First-principles data

When AgBiF4 (#123) is calculated with SevenNet-l3i5 (machine-learned potential), the shear modulus (Hill average) is 18.52 GPa, the Young's modulus (Hill average) is 50.85 GPa, the elastic constant C11 is 117.3 GPa, the elastic constant C12 is 56.47 GPa, the elastic constant C13 is 43.25 GPa and the elastic constant C33 is 89.50 GPa.